Computed values

crystal, symmetry, case, functional, remark, result
V2CS2, No. 166, "Se_S, 1 in 14", r2SCAN+D3(BJ), -, substitution energy 0.41 eV
Mg7In2, No. 162, "neutral H_i, 27-atom cell, In-rich", DFT (r2SCAN), -, defect formation energy -0.01 eV
W2P3(100) surface, No. 12, 10.4 Å film, DFT (r2SCAN), -, WF 5.44 eV
Y2GaSnGe, P21/m, "neutral Ga vacancy, 30-atom cell, from the pure elements", DFT (r2SCAN), doubtful: it includes the strain energy of another functional's geometry, defect formation energy 1.01 eV
PdAu5Cu8, No. 65, -, EAM (force field), -, Debye temperature from elastic constants 215.7 K
Au2O3, No. 43, -, mBJ, -, computed band gap 2.00 eV
Ti7Mn2, C2/m, -, r2SCAN-L, -, average DOS within approximately ±0.2 eV of the Fermi level 0.988 states/eV per atom
LaInAl, No. 62, -, vdW-DF-cx, doubtful: it includes the strain energy of another functional's geometry, formation energy per atom -0.48 eV atom⁻¹
RhBi4, No. 12, "neutral N_i, 30-atom cell, Rh-rich", hybrid DFT (HSE06), doubtful: it includes the strain energy of another functional's geometry, defect formation energy 2.42 eV
GaAlS3, No. 36, -, PET-OMat-S+D3(BJ) (machine-learned potential), without LO-TO splitting, highest Γ-point phonon frequency 418 cm^-1
MnCo3(0001) surface, No. 166, 3.9 Å film, PBEsol+DMFT, -, computed band gap 0.00 eV
Mg2CdZnTe4(11-20) surface, No. 160, 11.2 Å film, hybrid DFT (HSE06), -, average nearest-neighbor distance 2.718 Å; slab thickness between the outermost nuclei 9.691 Å; shortest nearest-neighbor distance 2.591 Å